Simulation summary

NaLi3Sb2Nb2O12 [R3] by DFT-PBE -> incompressibility 127 GPa